DFT results

At the MS0 level, Y at the Sr position in SrPd4Si in Pmma (1 out of 4) (remark: doubtful: it includes the strain energy of another functional's geometry) shows a substitution energy of -1.2 eV.
At the r2SCAN+D3(BJ) level, In substituting for Zr in ZrS3 in P21/m (1 in 8) (remark: doubtful: it includes the strain energy of another functional's geometry) shows a substitution energy of 5.3 eV.